Relaxed structures from a DFT study of an O vacancy holding one H in amorphous Sn-Zn oxide (Sn:Zn = 1:1)

They can include metastable forms and reference structures, such as a clean host or a free molecule. Learned potentials proposed many of the starting structures, and made any amorphous part.

A periodic cell (HO92Sn31Zn31, charge +1), relaxed in r2SCAN:
155
Lattice="12.4206 0 0 0 12.4206 0 0 0 12.4206" pbc="T T T"
O 3.286 2.051 0.05
Zn 6.48 11.089 0.121
Zn 11.456 6.811 0.245
Sn 2.772 5.465 0.347
O 1.211 4.101 0.39
O 4.782 6.106 0.439
Zn 8.555 8.547 0.357
Zn 12.319 9.95 0.362
O 8.456 10.641 0.361
O 11.123 11.5 0.373
O 3.054 9.097 0.644
Zn 2.845 11.148 0.619
O 11.306 2.278 1.155
O 11.222 5.176 1.214
Sn 12.314 0.509 1.271
Sn 5.786 4.555 1.297
O 7.943 5.187 1.357
O 8.389 1.022 1.574
O 9.776 7.49 1.635
O 1.157 11.336 1.643
Zn 9.443 2.548 1.736
O 1.901 6.67 1.671
O 6.85 8.19 1.662
Zn 6.482 1.116 1.829
O 3.393 4.24 1.995
O 6.419 11.421 2.044
O 3.733 0.172 2.103
Sn 3.256 2.136 2.106
O 5.375 2.683 2.094
Sn 0.088 3.753 2.1
O 11.81 9.27 2.149
O 1.262 1.809 2.184
Zn 8.705 11.61 2.194
Sn 9.705 5.563 2.411
Sn 2.748 8.298 2.448
Zn 6.957 6.73 2.991
Zn 6.949 9.458 3.128
O 11.494 12.317 3.076
O 9.805 3.697 3.208
O 5.759 5.186 3.185
O 8.954 9.777 3.338
Sn 0.24 10.662 3.338
Sn 10.488 8.387 3.352
O 3.8 9.952 3.36
Sn 4.929 11.648 3.407
Zn 3.731 5.349 3.625
O 11.276 6.558 3.724
H 1.389 4.646 3.787
O 3.784 7.224 3.755
O 1.481 9.037 3.874
O 8.517 5.943 3.988
O 5.582 1.051 4.121
Zn 5.642 3.341 4.1
O 8.754 12.242 4.297
O 2.769 2.244 4.411
O 7.39 2.872 4.549
O 6.295 10.685 4.524
O 1.72 5.123 4.603
O 6.793 7.926 4.593
Zn 10.497 0.584 4.667
O 11.273 9.804 4.67
O 1.365 11.605 4.723
Zn 1.065 1.092 4.829
Sn 8.801 4.159 4.99
Zn 7.376 0.982 5.088
Zn 4.941 7.78 5.104
O 11.731 1.868 5.239
Sn 2.758 10.127 5.185
Sn 12.2 5.645 5.304
Sn 9.205 10.433 5.303
O 4.277 4.299 5.392
Zn 4.176 1.245 5.455
O 4.039 11.705 5.484
O 9.49 8.219 5.601
O 10.635 4.561 5.698
Sn 2.334 3.528 6.083
O 4.368 9.246 6.244
Zn 12.3 9.21 6.18
Sn 7.718 7.362 6.3
O 10.357 11.732 6.317
O 12.235 7.203 6.5
O 7.707 9.99 6.543
Sn 5.779 10.797 6.484
O 9.118 2.74 6.555
O 0.46 4.125 6.637
O 8.135 5.369 6.61
O 1.675 9.458 6.689
O 6.585 0.253 6.811
O 1.604 1.719 6.755
O 5.686 6.837 6.766
Sn 11.187 2.83 6.92
O 4.186 1.577 7.339
Sn 4.97 5.011 7.254
Zn 10.358 7.823 7.414
O 6.303 3.534 7.485
O 3.157 4.199 7.789
O 11.234 9.568 7.797
O 2.988 6.899 7.894
Zn 1.09 7.351 7.972
Sn 8.304 3.888 8.101
Zn 4.366 8.246 8.054
Sn 2.54 0.679 8.165
O 10.947 1.2 8.245
O 8.34 7.935 8.175
Sn 11.186 11.554 8.151
Sn 5.976 1.549 8.309
O 5.888 9.866 8.37
O 3.473 11.347 8.447
O 10.38 4.024 8.477
Zn 7.951 9.873 8.513
Zn 1.925 10.137 8.496
O 0.852 11.91 8.463
O 7.814 2.097 8.997
Zn 9.203 0.875 9.132
O 0.837 5.691 9.141
O 10.777 7.01 9.111
O 4.895 5.615 9.218
O 9.058 11.296 9.185
Sn 2.839 5.557 9.424
O 0.987 8.7 9.401
O 5.658 0.033 9.666
O 7.801 4.9 9.742
Sn 11.453 5.163 9.752
O 3.604 9.023 9.839
O 5.145 2.558 9.884
O 2.553 1.386 10.022
Zn 8.947 7.39 10.026
Zn 11.521 8.799 9.996
Sn 4.826 10.604 9.993
O 11.476 11.049 10.111
Zn 5.818 4.324 10.237
O 12.2 3.389 10.522
Zn 0.725 12.008 10.547
O 2.963 4.229 10.942
O 9.757 9.043 11.022
O 9.594 0.756 11.082
Sn 4.587 1.143 11.172
O 2.599 6.726 11.153
Sn 2.042 8.637 11.194
Sn 1.608 2.73 11.317
O 10.234 5.759 11.271
Sn 9.782 11.119 11.271
O 5.988 9.625 11.391
Zn 10.875 2.317 11.509
O 1.484 10.544 11.535
O 7.742 7.017 11.576
O 4.042 11.671 11.593
Sn 8.352 5.005 11.736
O 0.476 1.079 11.781
Zn 8.011 1.571 11.934
O 0.061 8.185 11.882
O 6.509 3.971 11.98
O 9.148 3.178 12.12
O 6.285 0.785 12.249
Zn 5.937 7.816 12.304

A periodic cell (HO92Sn31Zn31, charge +1), relaxed in HSE06:
155
Lattice="12.4206 0 0 0 12.4206 0 0 0 12.4206" pbc="T T T"
O 3.296 2.065 0.034
Zn 6.494 11.102 0.112
Zn 11.478 6.787 0.233
O 11.158 11.509 0.348
O 1.206 4.107 0.376
Sn 2.779 5.447 0.355
O 4.78 6.053 0.438
Zn 8.582 8.55 0.361
Zn 12.336 9.946 0.355
O 8.471 10.661 0.363
O 3.046 9.089 0.647
Zn 2.842 11.133 0.6
O 11.319 2.267 1.163
O 11.224 5.18 1.238
Sn 12.333 0.509 1.272
Sn 5.852 4.569 1.279
O 7.972 5.188 1.34
O 8.357 1.056 1.587
O 9.783 7.489 1.649
O 1.171 11.345 1.645
Zn 9.458 2.556 1.728
O 1.938 6.672 1.666
O 6.855 8.186 1.66
Zn 6.44 1.129 1.806
O 3.313 4.222 2.038
O 6.413 11.428 2.044
O 3.763 0.213 2.11
Sn 3.251 2.153 2.076
O 5.368 2.727 2.067
Sn 0.106 3.75 2.099
O 11.826 9.277 2.141
O 1.279 1.81 2.151
Zn 8.65 11.639 2.212
Sn 9.714 5.568 2.423
Sn 2.76 8.299 2.446
Zn 6.961 6.738 3.011
Zn 6.952 9.45 3.136
O 11.515 12.305 3.066
O 9.779 3.706 3.207
O 5.761 5.193 3.155
Sn 10.51 8.397 3.328
Sn 0.254 10.66 3.328
O 8.96 9.749 3.36
O 3.796 9.976 3.352
Sn 4.928 11.66 3.408
Zn 3.729 5.356 3.615
O 11.257 6.574 3.749
O 3.802 7.236 3.744
H 1.39 4.666 3.807
O 1.5 9.046 3.853
O 8.518 5.936 3.985
O 5.572 1.062 4.113
Zn 5.644 3.359 4.081
O 8.752 12.218 4.307
O 2.736 2.251 4.462
O 6.276 10.682 4.516
O 7.377 2.89 4.584
O 1.685 5.137 4.628
O 6.8 7.921 4.621
O 11.285 9.781 4.65
Zn 10.516 0.535 4.67
O 1.366 11.592 4.717
Zn 1.069 1.074 4.895
Sn 8.801 4.16 4.986
Zn 7.369 0.983 5.081
Zn 4.943 7.775 5.121
Sn 2.764 10.132 5.171
O 11.723 1.835 5.267
Sn 12.186 5.641 5.312
Sn 9.2 10.405 5.307
O 4.265 4.307 5.393
Zn 4.167 1.245 5.463
O 4.04 11.702 5.479
O 9.469 8.231 5.646
O 10.638 4.542 5.674
Sn 2.314 3.527 6.092
Zn 12.306 9.193 6.169
O 4.367 9.255 6.238
Sn 7.717 7.342 6.316
O 10.37 11.677 6.31
O 9.119 2.755 6.549
O 12.237 7.188 6.504
O 7.696 10.034 6.54
Sn 5.775 10.805 6.47
O 0.44 4.109 6.633
O 8.155 5.367 6.61
O 1.683 9.47 6.667
O 6.547 0.263 6.802
O 1.6 1.727 6.8
O 5.691 6.808 6.762
Sn 11.175 2.82 6.913
Sn 4.953 5.004 7.251
O 4.173 1.57 7.355
Zn 10.353 7.845 7.433
O 6.293 3.549 7.501
O 3.14 4.221 7.772
O 11.268 9.569 7.804
O 2.984 6.9 7.92
Zn 1.083 7.331 7.985
Sn 8.302 3.879 8.087
Zn 4.336 8.27 8.059
Sn 2.531 0.684 8.191
O 10.919 1.18 8.217
O 8.312 7.948 8.177
Sn 11.175 11.546 8.154
Sn 5.961 1.551 8.306
O 5.862 9.903 8.358
O 10.385 4.016 8.462
Zn 7.922 9.893 8.503
Zn 1.878 10.151 8.48
O 3.434 11.352 8.478
O 0.831 11.926 8.473
O 7.805 2.087 8.954
Zn 9.188 0.863 9.136
O 10.768 6.997 9.117
O 4.883 5.591 9.209
O 0.837 5.682 9.16
O 9.069 11.284 9.187
Sn 2.841 5.558 9.435
O 1 8.692 9.405
O 5.632 0.04 9.657
O 7.836 4.882 9.734
Sn 11.454 5.144 9.733
O 5.159 2.552 9.89
O 3.617 9.024 9.86
O 2.559 1.41 10.025
Zn 8.944 7.4 10.017
Zn 11.531 8.789 10.005
Sn 4.807 10.617 9.99
O 11.466 11.042 10.106
Zn 5.847 4.318 10.219
O 12.206 3.383 10.513
Zn 0.704 11.998 10.562
O 2.945 4.232 10.94
O 9.762 9.051 11.038
O 9.588 0.742 11.082
Sn 4.582 1.147 11.164
O 2.61 6.719 11.164
Sn 2.05 8.624 11.189
Sn 1.605 2.735 11.314
O 10.268 5.721 11.266
Sn 9.795 11.12 11.276
O 5.985 9.648 11.377
Zn 10.887 2.31 11.518
O 1.489 10.524 11.524
O 7.766 7.003 11.572
O 4.034 11.686 11.583
Sn 8.386 4.998 11.722
O 0.49 1.085 11.786
O 0.077 8.173 11.878
Zn 8.022 1.565 11.952
O 6.551 3.989 11.966
O 9.163 3.175 12.115
O 6.276 0.79 12.232
Zn 5.97 7.832 12.292

A periodic cell (HO92Sn31Zn31, charge +1), relaxed in r2SCAN:
155
Lattice="12.4206 0 0 0 12.4206 0 0 0 12.4206" pbc="T T T"
O 3.29 2.022 0.04
Zn 6.532 11.075 0.137
Sn 2.779 5.485 0.287
Zn 11.412 6.879 0.26
O 8.508 10.644 0.34
O 1.24 4.084 0.419
O 4.771 6.176 0.388
Zn 8.565 8.568 0.393
Zn 12.357 9.986 0.36
O 11.145 11.521 0.413
O 3.035 9.103 0.635
Zn 2.873 11.178 0.623
O 11.359 2.298 1.211
O 11.278 5.21 1.247
Sn 12.344 0.521 1.301
Sn 5.674 4.603 1.346
O 8.017 5.22 1.402
O 8.439 1.026 1.646
O 9.821 7.5 1.641
O 1.18 11.334 1.645
O 6.884 8.193 1.659
Zn 9.486 2.571 1.768
O 2.01 6.59 1.793
O 3.476 4.26 1.869
Zn 6.562 1.182 2.019
O 3.812 0.128 2.058
Sn 3.359 2.118 2.118
Sn 0.144 3.825 2.145
O 11.845 9.27 2.15
O 6.513 11.317 2.058
O 5.398 2.719 2.159
Zn 8.69 11.58 2.204
O 1.333 1.714 2.372
Sn 9.755 5.559 2.448
Sn 2.806 8.34 2.452
Zn 7.012 6.73 2.983
O 11.556 12.322 3.116
O 5.756 5.288 3.176
Zn 6.982 9.416 3.152
O 9.823 3.676 3.288
Sn 0.281 10.644 3.346
Zn 3.021 5.478 3.387
Sn 10.531 8.387 3.361
O 8.991 9.768 3.354
O 3.838 9.944 3.353
Sn 5.003 11.596 3.378
O 11.314 6.564 3.751
O 3.755 7.2 3.766
O 1.52 9.041 3.876
O 5.744 0.945 4.027
O 8.568 5.971 4.013
O 3.085 2.294 4.25
Zn 5.586 3.623 4.191
O 8.768 12.238 4.335
Zn 1.408 1.117 4.423
H 11.408 2.711 4.503
O 6.326 10.625 4.543
O 7.298 2.963 4.645
O 6.789 7.894 4.63
Zn 10.555 0.487 4.685
O 11.309 9.8 4.683
O 1.425 11.619 4.693
O 1.724 5.085 4.796
Sn 8.774 4.21 5.042
Zn 7.43 1.041 5.11
O 11.656 2.009 5.138
Zn 4.929 7.674 5.12
Sn 2.803 10.137 5.189
Sn 12.276 5.628 5.318
Sn 9.221 10.422 5.32
Zn 4.371 1.29 5.412
O 4.29 4.324 5.533
O 4.088 11.731 5.461
O 9.491 8.244 5.639
O 10.667 4.565 5.689
Sn 2.35 3.609 6.09
O 4.394 9.238 6.229
Zn 12.314 9.213 6.211
O 10.424 11.736 6.302
Sn 7.705 7.407 6.355
O 1.714 1.696 6.452
O 12.228 7.2 6.519
Sn 5.798 10.811 6.479
O 9.108 2.794 6.598
O 7.736 10.031 6.58
O 8.152 5.416 6.664
O 1.702 9.457 6.68
O 6.581 0.291 6.812
O 0.426 4.067 6.785
O 5.685 6.866 6.846
Sn 11.151 2.93 7.025
O 4.219 1.609 7.314
Sn 4.936 5.036 7.334
Zn 10.37 7.819 7.425
O 6.291 3.575 7.582
O 11.235 9.583 7.823
O 3.118 4.17 7.878
O 3.001 6.889 7.889
Sn 2.524 0.727 8.036
Zn 1.113 7.376 7.955
Zn 4.381 8.251 8.041
O 10.965 1.25 8.208
Sn 8.264 3.931 8.165
O 8.338 7.979 8.218
Sn 11.217 11.58 8.153
Sn 5.977 1.563 8.341
O 0.867 11.928 8.312
O 5.908 9.909 8.37
O 3.492 11.418 8.435
Zn 7.979 9.923 8.542
Zn 1.956 10.181 8.47
O 10.324 4.08 8.557
O 7.817 2.112 9.027
O 10.759 7.028 9.137
Zn 9.23 0.919 9.163
O 0.813 5.747 9.173
O 9.127 11.341 9.173
O 4.867 5.63 9.29
Sn 2.806 5.564 9.426
O 0.998 8.741 9.377
O 5.742 0.049 9.721
O 7.765 4.912 9.822
Sn 11.444 5.205 9.805
O 3.608 9.059 9.808
O 2.333 1.373 9.917
O 5.105 2.551 9.931
Zn 11.541 8.82 9.965
Sn 4.837 10.638 9.979
Zn 8.951 7.431 10.056
O 11.557 11.189 10.115
Zn 5.789 4.33 10.309
Zn 0.86 12.115 10.5
O 12.19 3.425 10.553
O 2.952 4.242 10.949
O 9.829 9.094 10.992
O 9.619 0.789 11.11
O 2.563 6.759 11.143
Sn 2.044 8.685 11.166
Sn 4.696 1.138 11.262
Sn 1.609 2.735 11.302
O 10.23 5.789 11.324
Sn 9.855 11.155 11.274
O 5.979 9.652 11.392
O 1.51 10.594 11.511
Zn 10.889 2.357 11.571
O 7.766 7.065 11.603
O 4.027 11.702 11.56
O 0.503 1.109 11.844
Sn 8.341 5.033 11.803
O 0.093 8.213 11.897
Zn 8.055 1.556 12.03
O 6.484 4.015 12.061
O 9.154 3.195 12.181
Zn 5.943 7.833 12.299
O 6.331 0.781 12.375

A periodic cell (HO92Sn31Zn31, charge +1), relaxed in HSE06:
155
Lattice="12.4206 0 0 0 12.4206 0 0 0 12.4206" pbc="T T T"
O 3.306 2.018 0.018
Zn 6.571 11.054 0.132
Sn 2.747 5.494 0.276
Zn 11.428 6.876 0.256
O 8.544 10.652 0.328
O 1.239 4.076 0.423
O 4.726 6.182 0.381
Zn 8.588 8.566 0.404
Zn 12.385 9.995 0.35
O 11.176 11.533 0.395
O 3.021 9.097 0.631
Zn 2.881 11.174 0.611
O 11.366 2.29 1.242
Sn 12.355 0.52 1.316
Sn 5.579 4.602 1.336
O 11.316 5.225 1.284
O 8.109 5.255 1.409
O 6.902 8.179 1.646
O 1.189 11.339 1.642
O 8.44 1.046 1.68
O 9.858 7.51 1.652
Zn 9.492 2.598 1.786
O 2 6.6 1.782
O 3.46 4.265 1.85
O 3.85 0.11 2.038
Zn 6.564 1.198 2.044
Sn 3.373 2.092 2.096
O 5.375 2.718 2.124
O 11.875 9.282 2.142
O 6.534 11.269 2.057
Sn 0.157 3.816 2.155
Zn 8.666 11.586 2.218
O 1.364 1.689 2.369
Sn 2.822 8.339 2.44
Sn 9.8 5.57 2.476
Zn 7.059 6.696 2.951
O 5.788 5.271 3.143
O 11.584 12.305 3.12
Zn 6.999 9.382 3.159
O 9.828 3.689 3.317
Sn 10.57 8.404 3.339
O 3.857 9.934 3.344
Sn 0.308 10.64 3.34
Zn 2.918 5.494 3.363
O 9.01 9.741 3.373
Sn 5.027 11.575 3.361
O 3.752 7.181 3.739
O 11.317 6.585 3.781
O 1.549 9.044 3.851
O 5.772 0.914 4
O 8.593 5.97 4.026
O 3.169 2.277 4.193
Zn 5.558 3.645 4.195
O 8.777 12.214 4.347
Zn 1.512 1.096 4.383
H 11.321 2.715 4.522
O 6.318 10.595 4.536
O 6.797 7.858 4.638
Zn 10.581 0.447 4.694
O 7.274 2.98 4.663
O 11.334 9.779 4.668
O 1.463 11.604 4.669
O 1.688 5.08 4.822
Sn 8.757 4.217 5.045
Zn 7.437 1.041 5.109
Zn 4.931 7.654 5.104
O 11.571 2.029 5.165
Sn 2.823 10.125 5.171
Sn 12.248 5.627 5.346
Sn 9.216 10.4 5.323
Zn 4.392 1.271 5.417
O 4.103 11.715 5.451
O 4.262 4.314 5.572
O 10.643 4.584 5.709
O 9.465 8.262 5.683
Sn 2.327 3.637 6.124
O 4.402 9.231 6.211
Zn 12.321 9.208 6.216
O 10.438 11.683 6.293
O 1.756 1.715 6.39
Sn 7.696 7.384 6.362
O 12.226 7.193 6.532
Sn 5.8 10.814 6.459
O 9.078 2.824 6.604
O 1.721 9.447 6.65
O 7.734 10.092 6.583
O 8.134 5.411 6.673
O 6.527 0.312 6.795
O 0.395 4.053 6.795
O 5.675 6.842 6.846
Sn 11.111 2.935 7.022
O 4.197 1.599 7.333
Sn 4.913 5.038 7.358
Zn 10.357 7.845 7.444
O 6.263 3.589 7.624
O 11.259 9.587 7.842
O 3.093 4.18 7.897
O 2.997 6.875 7.905
Sn 2.488 0.733 8.015
Zn 1.108 7.36 7.967
Zn 4.356 8.263 8.03
Sn 11.216 11.587 8.142
O 10.93 1.247 8.17
Sn 8.243 3.926 8.172
O 8.3 7.992 8.214
O 0.844 11.929 8.189
Sn 5.951 1.56 8.35
O 5.88 9.952 8.352
Zn 1.911 10.203 8.437
Zn 7.957 9.947 8.534
O 3.443 11.442 8.475
O 10.307 4.074 8.561
O 7.797 2.097 8.994
O 10.737 7.012 9.142
Zn 9.219 0.915 9.171
O 0.799 5.74 9.192
O 9.143 11.337 9.18
O 4.846 5.606 9.306
Sn 2.792 5.566 9.44
O 1.01 8.745 9.37
O 5.741 0.052 9.726
Sn 11.429 5.191 9.8
O 3.619 9.06 9.814
O 2.171 1.39 9.859
O 7.781 4.877 9.85
O 5.098 2.534 9.962
Zn 8.944 7.448 10.048
Zn 11.554 8.797 9.96
Sn 4.815 10.654 9.967
O 11.577 11.262 10.095
Zn 5.81 4.318 10.316
Zn 0.872 12.158 10.514
O 12.18 3.434 10.57
O 2.919 4.249 10.953
O 9.86 9.117 10.978
O 9.624 0.786 11.114
O 2.542 6.764 11.14
Sn 2.049 8.694 11.149
Sn 4.746 1.128 11.297
Sn 1.596 2.742 11.301
O 10.256 5.762 11.337
Sn 9.89 11.164 11.264
O 5.964 9.67 11.374
O 1.521 10.597 11.488
O 4.013 11.725 11.534
Zn 10.891 2.367 11.601
O 7.788 7.07 11.598
Sn 8.361 5.043 11.831
O 0.52 1.132 11.888
O 0.111 8.217 11.887
Zn 8.092 1.534 12.074
O 6.49 4.08 12.098
O 9.152 3.199 12.203
Zn 5.958 7.839 12.285
O 6.358 0.765 12.395

A periodic cell (HO92Sn31Zn31, charge +1), relaxed in r2SCAN:
155
Lattice="12.4206 0 0 0 12.4206 0 0 0 12.4206" pbc="T T T"
O 3.299 2.053 0.065
Zn 6.496 11.109 0.136
Zn 11.465 6.876 0.229
Sn 2.713 5.537 0.252
O 1.218 4.129 0.355
O 4.702 6.202 0.382
Zn 8.585 8.577 0.423
Zn 12.366 9.999 0.382
O 8.477 10.669 0.391
O 11.132 11.511 0.382
O 3.045 9.129 0.629
Zn 2.856 11.207 0.633
O 11.286 2.358 1.15
Sn 12.258 0.554 1.263
Sn 5.473 4.559 1.314
O 11.436 5.283 1.302
O 8.508 4.753 1.403
Zn 9.362 2.804 1.511
O 8.418 1.156 1.58
O 1.144 11.385 1.628
O 9.813 7.503 1.69
O 6.895 8.178 1.684
O 1.975 6.647 1.775
Zn 6.523 1.214 1.866
O 3.405 4.285 1.877
O 3.746 0.12 2.099
O 1.272 1.81 2.132
Sn 0.218 3.758 2.109
O 6.486 11.464 2.051
Sn 3.268 2.081 2.153
O 5.294 2.678 2.16
O 11.845 9.3 2.165
Zn 8.656 11.709 2.211
Sn 2.832 8.382 2.445
Sn 9.941 5.6 2.516
Zn 7.042 6.719 3.003
O 5.907 5.206 3.086
O 11.514 12.356 3.094
Zn 6.975 9.417 3.178
Zn 2.864 5.54 3.338
Sn 0.271 10.705 3.342
O 9.91 3.546 3.392
Sn 10.527 8.436 3.38
O 8.966 9.78 3.371
O 3.871 9.965 3.366
Sn 4.995 11.66 3.405
O 3.818 7.176 3.677
H 10.709 3.166 3.814
O 11.343 6.613 3.806
O 1.534 9.084 3.861
O 8.602 5.901 3.963
O 5.634 1.031 4.114
Zn 5.615 3.559 4.148
O 2.821 2.252 4.319
O 8.747 12.263 4.305
O 6.337 10.675 4.533
O 7.348 2.957 4.593
O 6.793 7.875 4.618
Zn 10.505 0.569 4.688
O 11.301 9.847 4.686
O 1.402 11.65 4.714
Zn 1.079 1.147 4.8
O 1.748 5.171 4.846
Zn 7.383 1.046 5.098
Sn 8.737 4.234 5.122
Zn 4.913 7.664 5.101
O 11.699 1.935 5.197
Sn 2.793 10.161 5.188
Sn 9.189 10.444 5.32
Zn 4.217 1.309 5.434
Sn 12.278 5.624 5.375
O 4.335 4.233 5.507
O 4.075 11.734 5.497
O 9.492 8.242 5.646
O 10.649 4.58 5.69
Sn 2.35 3.619 6.073
O 4.394 9.232 6.205
Zn 12.312 9.211 6.186
O 10.335 11.751 6.33
Sn 7.689 7.46 6.381
O 12.227 7.217 6.541
Sn 5.781 10.815 6.482
O 9.102 2.79 6.614
O 7.69 9.94 6.555
O 1.7 1.742 6.667
O 8.141 5.45 6.696
O 1.69 9.49 6.678
O 6.637 0.255 6.834
O 0.431 4.083 6.762
O 5.673 6.853 6.815
Sn 11.18 2.855 6.949
O 4.244 1.583 7.345
Sn 4.987 4.997 7.305
Zn 10.373 7.816 7.435
O 6.355 3.555 7.551
O 3.151 4.198 7.841
O 11.242 9.581 7.795
O 3.001 6.927 7.895
Zn 1.118 7.401 7.967
Zn 4.387 8.261 8.037
Sn 2.573 0.721 8.141
O 10.951 1.212 8.242
Sn 8.316 3.924 8.203
Sn 11.187 11.558 8.158
Sn 6.015 1.566 8.334
O 8.323 7.972 8.256
O 5.883 9.889 8.37
O 0.859 11.97 8.445
O 10.376 4.054 8.518
Zn 7.94 9.901 8.542
Zn 1.924 10.196 8.471
O 3.482 11.378 8.456
Zn 9.211 0.868 9.138
O 7.84 2.106 9.054
O 0.839 5.753 9.141
O 10.754 7.026 9.151
O 9.086 11.291 9.171
O 4.901 5.625 9.258
Sn 2.838 5.573 9.399
O 0.995 8.763 9.383
O 5.687 0.049 9.686
O 7.801 4.968 9.814
Sn 11.483 5.182 9.767
O 3.631 9.039 9.843
O 5.208 2.589 9.941
O 2.585 1.404 10.015
Zn 11.527 8.813 9.992
Sn 4.843 10.621 10.003
Zn 8.934 7.393 10.077
O 11.499 11.042 10.113
Zn 5.842 4.372 10.33
O 12.267 3.396 10.466
Zn 0.731 12.045 10.527
O 2.979 4.266 10.94
O 9.629 0.7 11.073
O 2.524 6.779 11.109
O 9.771 9.038 11.062
Sn 4.615 1.156 11.19
Sn 2.05 8.711 11.16
Sn 1.642 2.738 11.307
O 10.326 5.751 11.336
Sn 9.803 11.1 11.286
Zn 10.937 2.284 11.425
O 6.02 9.635 11.4
O 1.522 10.614 11.526
O 4.083 11.681 11.61
O 7.805 6.995 11.697
O 0.448 1.116 11.763
O 9.171 3.117 11.803
Sn 8.435 4.997 11.799
Zn 8.035 1.525 11.883
O 0.093 8.25 11.887
O 6.522 4.124 12.126
O 6.302 0.817 12.283
Zn 5.96 7.824 12.318

A periodic cell (HO92Sn31Zn31, charge +1), relaxed in HSE06:
155
Lattice="12.4206 0 0 0 12.4206 0 0 0 12.4206" pbc="T T T"
O 3.307 2.063 0.06
Zn 6.508 11.117 0.128
Sn 2.7 5.543 0.249
Zn 11.473 6.864 0.213
O 1.219 4.132 0.359
O 4.68 6.192 0.374
Zn 8.598 8.58 0.427
Zn 12.384 10.003 0.374
O 8.49 10.69 0.392
O 11.158 11.523 0.362
O 3.032 9.125 0.632
Zn 2.858 11.204 0.624
O 11.292 2.346 1.156
Sn 12.273 0.555 1.262
Sn 5.438 4.56 1.304
O 11.459 5.3 1.326
O 8.55 4.775 1.393
Zn 9.368 2.816 1.517
O 8.389 1.187 1.585
O 1.151 11.395 1.628
O 9.829 7.505 1.7
O 6.906 8.173 1.683
Zn 6.486 1.218 1.844
O 1.987 6.66 1.768
O 3.392 4.29 1.871
O 6.479 11.479 2.047
O 3.76 0.135 2.105
O 1.284 1.812 2.101
Sn 3.264 2.083 2.148
Sn 0.223 3.752 2.113
O 5.271 2.69 2.156
O 11.863 9.314 2.158
Zn 8.615 11.741 2.222
Sn 2.838 8.387 2.442
Sn 9.961 5.607 2.522
Zn 7.06 6.706 3.004
O 5.915 5.202 3.056
O 11.535 12.35 3.087
Zn 6.987 9.392 3.198
Zn 2.839 5.559 3.332
Sn 0.286 10.709 3.334
O 9.915 3.556 3.393
Sn 10.559 8.444 3.355
O 8.976 9.736 3.402
O 3.867 9.98 3.357
Sn 4.997 11.663 3.402
O 3.813 7.189 3.674
H 10.713 3.182 3.808
O 11.335 6.628 3.828
O 1.549 9.096 3.843
O 8.618 5.886 3.958
O 5.628 1.025 4.115
Zn 5.626 3.576 4.142
O 2.814 2.256 4.317
O 8.749 12.232 4.31
O 6.317 10.66 4.521
O 7.352 2.968 4.616
O 6.804 7.849 4.639
Zn 10.521 0.527 4.692
O 11.317 9.825 4.668
O 1.411 11.643 4.702
Zn 1.084 1.138 4.828
O 1.735 5.164 4.85
Zn 7.378 1.038 5.091
Sn 8.748 4.235 5.122
Zn 4.918 7.657 5.106
O 11.695 1.907 5.222
Sn 2.802 10.163 5.175
Sn 9.192 10.411 5.328
Zn 4.206 1.3 5.441
Sn 12.277 5.617 5.382
O 4.335 4.216 5.523
O 4.079 11.723 5.495
O 10.659 4.568 5.673
O 9.476 8.246 5.7
Sn 2.349 3.62 6.068
O 4.395 9.233 6.196
Zn 12.322 9.192 6.177
O 10.347 11.701 6.324
Sn 7.688 7.437 6.399
O 12.236 7.2 6.544
O 7.679 9.967 6.547
Sn 5.78 10.817 6.466
O 9.11 2.808 6.612
O 1.732 1.745 6.671
O 0.425 4.061 6.746
O 8.158 5.444 6.695
O 1.699 9.508 6.656
O 6.609 0.257 6.828
O 5.676 6.822 6.814
Sn 11.174 2.848 6.942
Sn 4.978 4.984 7.313
O 4.242 1.575 7.361
Zn 10.376 7.83 7.454
O 6.35 3.564 7.569
O 3.135 4.219 7.825
O 11.275 9.584 7.8
O 2.993 6.929 7.923
Zn 1.107 7.384 7.989
Zn 4.363 8.277 8.037
Sn 2.569 0.733 8.161
O 10.932 1.197 8.211
Sn 8.315 3.913 8.196
Sn 11.178 11.552 8.159
Sn 6.006 1.563 8.335
O 8.29 7.98 8.262
O 5.859 9.924 8.357
O 0.842 11.995 8.449
O 10.38 4.049 8.508
Zn 7.916 9.918 8.53
Zn 1.885 10.216 8.453
O 3.447 11.391 8.486
O 7.837 2.094 9.014
Zn 9.207 0.859 9.14
O 0.833 5.736 9.155
O 10.748 7.018 9.161
O 9.1 11.283 9.167
O 4.886 5.598 9.257
Sn 2.833 5.569 9.404
O 1.004 8.766 9.384
O 5.666 0.055 9.68
O 7.82 4.94 9.818
Sn 11.477 5.167 9.759
O 5.223 2.58 9.949
O 3.639 9.045 9.858
O 2.583 1.439 10.012
Zn 11.535 8.812 10.003
Sn 4.825 10.635 9.998
Zn 8.931 7.404 10.073
O 11.491 11.044 10.108
Zn 5.862 4.363 10.329
O 12.266 3.399 10.479
Zn 0.718 12.044 10.536
O 2.953 4.276 10.942
O 9.621 0.692 11.074
O 2.515 6.78 11.109
O 9.771 9.053 11.074
Sn 4.607 1.16 11.185
Sn 2.054 8.71 11.15
Sn 1.638 2.744 11.317
O 10.343 5.721 11.333
Sn 9.815 11.105 11.291
Zn 10.935 2.293 11.445
O 6.007 9.655 11.392
O 1.525 10.603 11.516
O 4.067 11.698 11.592
O 7.82 6.988 11.691
O 0.463 1.122 11.77
O 9.163 3.118 11.809
Sn 8.445 4.996 11.801
Zn 8.041 1.518 11.903
O 0.102 8.248 11.878
O 6.527 4.16 12.145
O 6.29 0.818 12.267
Zn 5.973 7.829 12.312
